Computed values

hexagonal NbB2 (+1.5% uniaxial strain along [1-100]) was studied in SCAN, where its density of states within about 0.2 eV of the Fermi energy equals 0.329 states/eV per atom, its average vF equals 8.343 10⁵ m/s, its strain energy equals 3.517 meV atom⁻¹ and its uniaxial normal stress (compression negative) equals 7.670 GPa.
CuKH3 (No. 221) was studied in PET-OMat-S (machine-learned potential), where its GH equals 40.70 GPa, its isotropic Young's modulus in the Voigt–Reuss–Hill (VRH) scheme equals 98.44 GPa, its C11 equals 89.32 GPa, its C12 equals 40.02 GPa, its C44 equals 56.95 GPa and its Poisson's ratio (Voigt–Reuss–Hill average) equals 0.209.
Within GGA-PBE, CoZn5O6 (P3m1) is found to have a maximum spin magnetic moment on a single atom of 2.600 μB.
L21 AlCo2Cr (+2.4% biaxial strain in the (001) plane) was studied in GGA-PBEsol (remark: doubtful), where its strain energy equals 9.079 meV atom⁻¹.